1. tetragonal Ag$_2$CuPt$_5$ in I4/mmm, no. 139: r2SCAN imaginary dielectric function ε$_2$ (interband only) at 3 eV 11, imaginary dielectric function ε$_2$ (interband only) at 5 eV 4.6
2. cubic Pt$_3$Ho in Pm$\bar{3}$m, no. 221: r2SCAN wavelength at the reflectance minimum 670 nm, reflectance at the dip minimum 44 %